Computed values

crystal, space group, case, theory, result
NaGaSi2O6, Pbca, Na self-interstitial (Na_i), BEEF-vdW, E_bind (single Na interstitial) -1.79 eV; voltage on addition of one Na atom -1.79 V; effective volume of one added sodium atom 24.2 Å^3; potential at which sodium uptake begins -1.79 V
Na2CaAl2SiO4(PO4)2, Cc, Na self-interstitial (Na_i), r2SCAN, E_bind (single Na interstitial) -1.24 eV; effective volume of one added sodium atom 12.3 Å^3; voltage on addition of one Na atom -1.24 V; change in total magnetic moment of the cell on adding one Na atom 1 μB
Na3SbO4, P2/c, interstitial Na, r2SCAN, E_bind (single Na interstitial) -1.43 eV; voltage on addition of one Na atom -1.43 V; effective volume of one added sodium atom 19.5 Å^3; change in total magnetic moment of the cell on adding one Na atom 0.98 μB